Calculated properties

Formula; Case; Functional; Remark; Result
adsorbed HCl on the Al-terminated γ-phase TiAl(110) slab with a preadsorbed Cl coverage of 11.0 nm⁻²; 1.37 nm² cell; optB88-vdW//rev-vdW-DF2; "the same calculation in rev-vdW-DF2 missed its lab check on clean surfaces; the surface itself rearranges; the layer rearranges into a lower form than its reference; may include a further rebuilding of the surface; the layer is metastable"; "adsorption energy (negative if bound) -0.22 eV; change in adsorption energy from the clean surface (positive if weaker) 0.06 eV"
RhCl(CO)2 adsorbed on Rh(211) precovered with 11.2 H per nm²; 1.07 nm² cell; rev-vdW-DF2; this method missed its lab check on clean surfaces; adsorption energy (negative if bound) -3.78 eV